Calculated properties

HSE06 on r2SCAN geometries gives an extra Tl atom in organosilicate glass (SiCOH), CH2 bridge fraction 25% (charge +3, Fermi level at mid-gap, mean over cells' lowest sites) (remark: not checked against measurements; the glass is a bond-switching model) an E_sol vs. isolated Tl atom of 3.81 eV.
RPBE on rescaled r2SCAN geometries predicts that F trapped at a vacancy of Si in TiSi (Pnma) (F next to 3 Ti, including the vacancy's formation, F taken from HF with release of H2, removed Si referred to the pure element) (remark: not checked against measurements) has a heat of solution without zero-point correction of 1.84 eV and a solution energy including r2SCAN zero-point energy of 1.79 eV.
RPBE on r2SCAN geometries predicts that cobalt at the molybdenum position (Co_Mo) in C1 Mo2 (Pbcn) (rich limits set by the pure elements or spontaneous vacancies, ignoring other compounds) (remark: not checked against measurements) has a Co impurity formation energy in the Mo-rich limit, referenced to bulk Co of 1.09 eV and a Co impurity formation energy in the C-rich limit, referenced to bulk Co of 0.82 eV.
rev-vdW-DF2 on r2SCAN+rVV10 geometries gives one He atom in amorphous SiN:H containing 20 at.% hydrogen (modeled as Si44N62H26) (at one cell's lowest site, centred 2.18 Å from the nearest atom of the undisturbed glass, closest contact He to H 2.25 Å) (remark: not checked against measurements; the glass is a bond-switching model) an incorporation energy E_inc (free-gas reference, negative means bound) of 0.08 eV.
RPBE on r2SCAN geometries predicts that germanium at the aluminum position (Ge_Al) in Al3 Ti1 (I4/mmm) (the lowest of the inequivalent sites, rich limits set by the pure elements or spontaneous vacancies, ignoring other compounds) (remark: not checked against measurements) has a Ge impurity formation energy in the Ti-rich limit, referenced to bulk Ge of -0.58 eV and a Ge impurity formation energy in the Al-rich limit, referenced to bulk Ge of -0.06 eV.
r2SCAN+rVV10 on rescaled r2SCAN geometries predicts that interstitial C in Ti2N (P42/mnm) (most stable site, C taken from diamond) (remark: not checked against measurements; the lowest interstitial has a host atom off its site, which may take a high barrier to reach; in the undisturbed crystal it would dissolve less, bind to vacancies much more strongly and perhaps move faster) has a heat of solution without zero-point correction of -0.59 eV.
r2SCAN+rVV10 gives one N2 molecule in amorphous BN with sp² bonding (at one cell's lowest site, centred 2.74 Å from the nearest atom of the undisturbed glass, closest contact N to B 2.82 Å) (remark: not checked against measurements; the glass is a bond-switching model; for the intact gas, which may also react with the glass) an incorporation energy E_inc (free-gas reference, negative means bound) of 0.04 eV and a zero-point correction to the dissolution energy of 0.04 eV.
PBE0-D3(BJ) on r2SCAN+rVV10 geometries gives one CH4 molecule in amorphous Si:H at 10 at.% H concentration (cell composition H12Si108) (at one cell's lowest site, centred 2.51 Å from the nearest atom of the undisturbed glass, closest contact H to H 2.25 Å) (remark: not checked against measurements; a learned potential made the glass) an incorporation energy E_inc (free-gas reference, negative means bound) of -0.25 eV.
DFT (r2SCAN) predicts that Li_i in amorphous Ta4N5 (relaxed from the largest voids, mean over sites) (remark: not checked against measurements; a learned potential made the glass; the glass settled further at some sites) has a heat of solution relative to bulk Li of -0.99 eV.
PBEsol on r2SCAN geometries gives interstitial tantalum (Ta_i) in Mo2 N1 (I4_1/amd) (remark: not checked against measurements; the host's order may not be its lowest; the perfect host can distort, which makes this less sure; the whole cell distorts, so it may depend on the cell's size; a lower, rearranged form of the interstitial may be missing; it pushes an atom of Mo off its site) a heat of solution of Ta from bulk tantalum of 6.10 eV.
HSE06 on r2SCAN geometries gives an extra La atom in phosphosilicate glass with one P to eight Si (charge +3, Fermi level at mid-gap, mean over cells' lowest sites) (remark: not checked against measurements; the glass is a bond-switching model) an E_sol vs. isolated La atom of -5.81 eV.
PBE0-D3(BJ) on r2SCAN+rVV10 geometries gives one Cl2 molecule in amorphous SiOCN network in which 11% of the atoms are hydrogen (simulation cell Si40O40N18C10H14) (at one cell's lowest site, centred 3.14 Å from the nearest atom of the undisturbed glass, closest contact Cl to N 2.52 Å) (remark: not checked against measurements; the glass is a bond-switching model; for the intact gas, which may also react with the glass) an incorporation energy E_inc (free-gas reference, negative means bound) of -0.58 eV.
PBEsol on r2SCAN geometries predicts that interstitial nickel (Ni_i) in C1 Ta2 (P-3m1) (remark: not checked against measurements) has a heat of solution of Ni from bulk nickel of 3.41 eV.
RPBE on rescaled r2SCAN geometries gives interstitial nitrogen (N_i) in Rh1 Si1 (Pnma) (most stable site, N next to 3 Si and 1 Rh, N taken from N2 gas) (remark: not checked against measurements) a heat of solution without zero-point correction of 2.36 eV and a solution energy including r2SCAN zero-point energy of 2.40 eV.
DFT (r2SCAN) predicts that hydrogen trapped by the aluminum vacancy in Al1 C1 Ti2 (P6_3/mmc) (H next to 3 Ti, including the vacancy's formation, H taken from H2 gas, removed Al referred to the pure element) (remark: not checked against measurements) has a heat of solution without zero-point correction of 2.02 eV and an E_sol (with ZPE) of 2.08 eV.
r2SCAN+rVV10 on rescaled r2SCAN geometries predicts that phosphorus trapped by the aluminum vacancy in Al1 Ru1 (Pm-3m) (P next to 8 Ru and 6 Al, including the vacancy's formation, P taken from PH3 with release of H2, removed Al referred to the pure element) (remark: not checked against measurements) has a heat of solution without zero-point correction of -0.37 eV and a solution energy including r2SCAN zero-point energy of -0.57 eV.